First-principles data

Q: What does HISS give for orthorhombic WCuAl (space group Imma, #74)?
A: The mean density of states in a window of roughly ±0.2 eV centred on E_F is 0.197 states/eV per atom.

Q: What does PBEsol give for tetragonal Lu2SbO2 (space group I4/mmm, #139) (in the La2SbO2 lattice)?
A: The mean density of states in a window of roughly ±0.2 eV centred on E_F is 0.142 states/eV per atom, the directionally averaged bare plasma frequency is 4.149 eV, the in-plane Drude plasma frequency is 5.080 eV, the ħω_p,c is 0.160 eV, the mean ρ_0 × λ over crystal directions is 28.72 10⁻¹⁶ Ω m² and the ρλ perpendicular to the c-axis is 19.16 10⁻¹⁶ Ω m².

Q: What does MS0 give for tetragonal Ta2WC2Si (space group I4mm, #107)?
A: The mean density of states in a window of roughly ±0.2 eV centred on E_F is 0.401 states/eV per atom.

Q: What does HSE06 give for Ag2InAuSn2 (space group P-4m2)?
A: The mean density of states in a window of roughly ±0.2 eV centred on E_F is 0.336 states/eV per atom.